Task: estimate the DFT (r2SCAN) result for NiCrO4 (nickel chromate) (space group Cmcm).
Answer: rigidity modulus 57 GPa and tensile modulus 140 GPa